DFT results

We ran r2SCAN with HSE06 band edges on an interstitial Cl atom (Cl_i) in ZrSiO4 (space group I41/amd, No. 141) (growth conditions chosen to minimise the dopant's formation energy, Cl chemical potential -1.2 eV referenced to the element) (remark: a lower state may be missing; the defect may not keep this charge in a larger cell; an unsure finite-size correction; not checked against measurements) and found that its formation energy with Fermi level at valence band top (charge +5) is 1.07 eV.
We ran hybrid DFT (HSE06) on an O vacancy with added H and F near the interface of monoclinic HfO2(001) on amorphous SiO2 (0.2 Å from interface 1 in m-HfO2) (remark: one site in one model; includes a wider rearrangement of the stack; this method missed its lab check) and found that its transition level above valence band of monoclinic HfO2 (+2/0) is 3.28 eV.
When interstitial H (charge -1; 0.1 Å into the Si0.75Ge0.25 from the interface; nearest its centre are H at 0.0 Å, Si at 1.5 Å and O at 2.3 Å) in a stack of SiO2 on Si0.75Ge0.25(110) strained to Si is calculated with PBEsol on HSE06 geometries (remark: atoms' shifts narrowly missed their lab check; one small model of the interface), the initial-state Si 2p binding-energy shift caused by the defect (one atom 3.2 Å from the defect's centre) is -0.40 eV, the initial-state O 1s binding-energy shift caused by the defect (one atom 3.2 Å from the defect's centre) is -0.25 eV, the initial-state O 1s binding-energy shift caused by the defect (one atom 3.3 Å from the defect's centre) is -0.22 eV, the initial-state Si 2p binding-energy shift caused by the defect (one atom 3.4 Å from the defect's centre, the lower in value of 2 sorts there) is -0.62 eV, the initial-state Si 2p binding-energy shift caused by the defect (one atom 3.4 Å from the defect's centre, the higher in value of 2 sorts there) is -0.21 eV and the initial-state O 1s binding-energy shift caused by the defect (one atom 3.6 Å from the defect's centre) is -0.33 eV.
When the reaction O-H* + O-Al(OMe)2* → (O)2Al(OMe)* + MeOH (later ligand exchange; following O-H* + Al(OMe)3 → O-Al(OMe)2* + MeOH; the grafted Al is bonded to one O and one OH of the surface) on amorphous SiO2 with 4.1 OH per nm² (1.45 nm² cell) is calculated with HSE06-D3(BJ)//r2SCAN+rVV10 with a ωB97M-V cluster correction (remark: not checked against measurements; one patch of a glass that a learned potential made), the reaction energy (to the separated products) is 1.54 eV, the reaction energy (to the adsorbed products, before desorption) is -0.13 eV and the desorption energy of the gaseous product is 1.67 eV.
When the pre-reaction complex for the gas-phase abstraction reaction BBr3 + GeH3 → BBr2 + GeH3Br (spin doublet) is calculated with ωB97X-D3(BJ), the entropy at 298 K and 1 bar relative to the separated reactants is -150.8 J/(mol K), the B-Ge distance (additional bond between the two reactants) is 2.28 Å, the B-Ge Mayer bond order (additional bond between the two reactants) is 0.57, the total Hirshfeld charge on the first reactant's atoms is -0.16 e and the net spin population on the first reactant's atoms is 0.61.
When the fcc Ir Σ9 (114)[1-10] symmetrical tilt grain boundary containing W (taking the place of iridium atoms, 0.8 solute atoms per square nanometre) is calculated with DFT (r2SCAN) (remark: a lower structure may exist), the shortest W-Ir distance is 2.65 Å, the Bader charge of the W solute is 1.37 e and the expansion normal to the boundary, relative to the clean one is 0.00 Å.
When an O vacancy with added 2 H near the interface of SiO2 on the polar faces of 4H-SiC (2.6 Å into the amorphous SiO2 from interface 1, the Si face, (0001), of 4H-SiC against SiO2) is calculated with HISS (remark: one site in one model; not checked against measurements), the passivation reaction energy (negative if exothermic) exchanging atoms with H2 molecules (Fermi level at mid-gap of 4H-SiC) is -0.57 eV.
We ran r2SCAN+rVV10 on a tetragonal (P42/nmc) ZrO2 supercell with 6.25 Al atoms per 100 cation sites and 1.56 compensating vacancies per 100 O sites, with the dopants filling consecutive cation planes stacked along [001] of the polar phase (no applied stress or strain, modeled with a Zr30Al2O63 cell) and found that its density is 5.927 g/cm³ and its effective polar phonon frequency is 229 cm-1.
We ran HSE06 on r2SCAN geometries on an O atom (bonded to 1 Ga and 2 Zn at 1.88 to 1.91 Å) in amorphous GaZnO_x (Ga/Zn = 1/2) (defect-free, melt-quenched sample 5) (remark: such values missed their lab check; a learned potential made the glass) and found that its quadrupole coupling C_Q of ¹⁷O is 5.09 MHz.
We ran RPBE//rev-vdW-DF2 on H2O(a) → OH(a) + H(a) on the Mo(321) surface with a preadsorbed bromine density of 7.2 atoms/nm² (periodic surface cell of 1.11 square nanometres) (remark: any barrier to entering the layer is left out) and found that its energy of the transition state relative to the gas-phase reactant is 0.52 eV.
We ran PBE0-D3(BJ)/SMD//B3LYP-D4 on the aqueous cleavage of the Si-H bond of Si(CH3)3-H (a cluster model of hydrogen-rich SiC or SiCO) by HF (adduct-free direct pathway, 1 M etchant, 3 added explicit waters) (remark: this method missed its lab check) and found that its Gibbs energy of the reactant complex relative to the separated reactants (25 °C) is 24.0 kJ/mol, its Gibbs energy of the transition state relative to the separated reactants (Si-F forms, Si-H breaks and 4 H transfers, 25 °C) is 128.3 kJ/mol and its Gibbs energy of the product complex relative to the separated reactants (25 °C) is -64.5 kJ/mol.
When monoclinic (P21/c) HfO2 with Sn on 6.25% of the cation sites (clamped to the polar phase's (111) plane at -2% biaxial strain, in its own lowest orientation, one quasi-random Hf30Sn2O64 cell) is calculated with HSE06 on r2SCAN+rVV10 geometries (remark: not checked against measurements; the monoclinic phase is strongly distorted), the energy relative to the polar Pca21 film is -36.4 meV per formula unit.
When a Ga atom (neighbours O at 1.81, 1.82 and 1.85 Å; H at 1.64 Å; nearest metal Zn at 2.90 Å; 1.64 Å from the defect) at an O vacancy holding two H (charge 0; as two H on metals; the missing O was bonded to 1 Ga and 3 Zn; nearest metals Ga at 1.6 Å, Zn at 2.1 Å, Zn at 2.2 Å, Zn at 3.0 Å and Zn at 3.5 Å) in amorphous GaZnO_x (Ga/Zn = 1/5) is calculated with r2SCAN ΔSCF (remark: not checked against measurements; a learned potential made the glass; includes a lasting rearrangement of the glass), the core-level Ga 2p binding-energy shift (relative to its element's mean in the defect-free film) is -0.05 eV.
When H interstitial in an amorphous In-Ge mixed oxide (In:Ge = 5:1 by moles of metal) (simulation cell of 155 atoms, sample ID 2, Fermi level at the conduction band bottom, energies vs. ½H2) is calculated with HSE06 (relaxed in HSE06) (remark: a learned potential made the glass; not checked against measurements), the formation energy at the most stable site (charge -1, counting only the hydride at -1) is 1.13 eV.
When a hydroxyl's O at an O vacancy holding two H (charge +2) in amorphous In-Ga-Zn-O (In:Ga:Zn = 4:1:1) is calculated with DFT (r2SCAN) (remark: such values missed their lab check; a learned potential made the glass; some sites aren't minima in HSE06; some sites include a lasting rearrangement of the glass), the size of the quadrupole coupling C_Q of ¹⁷O (mean over 7 sites) is 5.28 MHz, the size of the quadrupole coupling C_Q of ¹⁷O (lowest of 7 sites) is 3.26 MHz, the size of the quadrupole coupling C_Q of ¹⁷O (highest of 7 sites) is 6.13 MHz and the scatter (1σ) of the size of the quadrupole coupling C_Q of ¹⁷O (over 7 sites) is 0.97 MHz.
When an O vacancy in amorphous In-W oxide (In:W = 5:1) (mean over sites) is calculated with DD-PBE0 + transition-state theory with r2SCAN prefactors (remark: a learned potential made the glass; not checked against measurements), the log10 of the lowest-barrier hop's rate per second (charge +2, the vacancy moves, at 100 °C) is 4.0, the log10 of the lowest-barrier hop's rate per second (charge +2, the vacancy moves, at 250 °C) is 6.5 and the log10 of the lowest-barrier hop's rate per second (charge +2, the vacancy moves, at 400 °C) is 7.9.
When the reaction Sr-O + H2 → Sr-H + H-O of one molecule with one Sr-O bond in SrTiO3 (amorphous) (one scissile bond of 2.54 Å picked for a low-energy TS, attacked Sr centre bearing 7 O, departing O bearing 1 Ti and 3 Sr at 100°, 104° and 146° to the scissile bond) is calculated with rev-vdW-DF2 on r2SCAN+rVV10 geometries (remark: not checked against measurements; a learned potential made the glass; other bonds change too; the search is unsure in glasses with a metal), the energy of the molecule beside the bond before it reacts (relative to the free gas and the empty glass) is 0.11 eV.
We ran DFT (r2SCAN) on an In atom (with a share of the trapped electrons; neighbours O at 2.13, 2.26, 2.32, 2.33 and 2.60 Å; nearest metal In at 2.93 Å; 2.01 Å from the defect) at an O vacancy with one H 4.2 Å away (charge -1; as H on metal; the missing O was bonded to 2 In, 1 Ga and 1 Zn; the metals nearest to the vacant site are In at 1.6 Å, In at 2.0 Å, Zn at 2.2 Å, Ga at 3.3 Å and Ga at 3.4 Å) in a-InGaZnO4 (remark: such values missed their lab check, which had only other elements; a learned potential made the glass; metals trap two of the electrons, and in HSE06 such forms are almost never as stable as charge +1) and found that its quadrupole coupling C_Q of ¹¹⁵In is -271 MHz and its field-gradient asymmetry η is 0.82.
We ran r2SCAN+rVV10//rev-vdW-DF2 on the reaction TaH3(NH3)Cp2* → TaH3Cp2* + NH3* on N-terminated ε-TaN(10-11) (remark: the same calculation in rev-vdW-DF2 missed its lab check; an adsorbate's ring lies on the surface, and has nearly left its metal) and found that its activation barrier from the adsorbed reactant is 0.65 eV.
We ran DFT (r2SCAN) on an O atom (bonded to 3 Ga; 3.26 Å from the defect) at an O vacancy with one H 2.6 Å away (charge -1; as H on metal; the missing O was bonded to 4 Ga; the metals nearest to the vacant site are Ga at 1.5 Å, Ga at 1.8 Å, Ga at 2.3 Å, Ga at 2.3 Å and Ga at 3.3 Å) in a-Ga2O3 (remark: such values missed their lab check; a learned potential made the glass; metals trap two of the electrons) and found that its quadrupole coupling C_Q of ¹⁷O is 5.53 MHz and its field-gradient asymmetry η is 0.60.
When magnesium at the coincidence-lattice interface of molybdenum (110) with the tantalum-terminated (0001) face of WC-type TaN (solute replacing the most open Mo atom, one per 1.05 nm², 15:14 surface-cell coincidence, 0.4° rotation, strain on TaN 1.4% and -0.7%) is calculated with DFT (r2SCAN) (remark: not checked against measurements; an idealized interface, with no sites tried inside the TaN), the segregation energy from a substitutional site in bulk Mo (negative if bound) is 0.16 eV.
We ran ωB97M-V//r2SCAN+rVV10 on the ligand transfer F* + Ga(CH3)3 → CH3* + GaF(CH3)2, which hands CH3 to a top Li atom (originally bonded to 5 F) on LiF(100) (1.18 nm² cell) (remark: not checked against measurements; the ligand ends on another atom) and found that its reaction energy (from the separated reactants to the separated products) is 2.24 eV.
We ran r2SCAN+rVV10 on the reaction O-H* + SiCl4 → O-SiCl3* + HCl (first ligand exchange) on wurtzite ZnO(10-10), hydroxylated with 3.0 nm⁻² terminal OH, 3.0 nm⁻² bridging OH and 3.0 nm⁻² H2O (1.34 nm² simulation cell) (remark: not checked against measurements; a surface atom is also pulled from its site) and found that its reaction energy (from the separated reactants to the separated products) is 0.34 eV and its desorption energy of the gaseous product is 0.53 eV.
We ran transition-state theory with Eckart tunneling on PBE0-D3(BJ)//ωB97X-D3(BJ) on the gas-phase reaction of the precursor Ir(hfac)(CO)2 with the co-reactant HI, giving IrH(hfac)I(CO)2 by oxidative addition (hfac: hexafluoroacetylacetonate) (remark: the same calculation in ωB97M-V missed its lab check on rates; may be far slower at low pressure) and found that its log10 of the rate constant in cm³ molecule⁻¹ s⁻¹ (100 °C, high-pressure limit) is -16.8, its log10 of the rate constant in cm³ molecule⁻¹ s⁻¹ (200 °C, high-pressure limit) is -16.2, its log10 of the rate constant in cm³ molecule⁻¹ s⁻¹ (300 °C, high-pressure limit) is -15.7 and its log10 of the rate constant in cm³ molecule⁻¹ s⁻¹ (400 °C, high-pressure limit) is -15.4.